* LaRu2Zn2C in P4/mmm: HSE06 hybrid DFT K0 156 GPa
* Rh4PtSi2 in R-3m: HSE06 hybrid DFT K0 225 GPa
* AcFeO6I in P312: SevenNet-0 (machine-learned potential) K0 105 GPa
* AgNa2Cl3 in P-3m1, on the lattice of KNa2Cl3: DFT-LDA K0 21 GPa
* In2Al4As3Bi3 in P3m1, in the In2Al4As3Sb3 lattice: PET-OMAD-S+D3(BJ) (machine-learned potential) K0 64 GPa
* V2CTe in P63/mmc: PET-MAD-S 1.6 (machine-learned potential) K0 155 GPa
* Ta3MoC4 in I4/mmm: DFT (PBEsol) K0 347 GPa
* TaW2Ge in Ama2: SevenNet-0 (machine-learned potential) K0 263 GPa